DFT results

Calculations on C atoms randomly occupying interstitial sites in TiSi2 (space group #70) (11.9 for every 100 atomic sites of the perfect crystal) with r2SCAN on PBEsol geometries (remark: a cell changed shape, which a film might not allow) yield an approximate Ti share of the projected DOS at the Fermi level of 80 %, an approximate Si share of the projected DOS at the Fermi level of 16 % and an approximate C share of the projected DOS at the Fermi level of 4 %.

Calculations on randomly placed W atoms on Ta sites in TaC (space group Fm-3m) (2.9 per 100 lattice sites, or 6% of the Ta sites) with r2SCAN on PBEsol geometries yield an approximate Ta share of the projected DOS at the Fermi level of 77 %, an approximate C share of the projected DOS at the Fermi level of 15 % and an approximate W share of the projected DOS at the Fermi level of 8 %.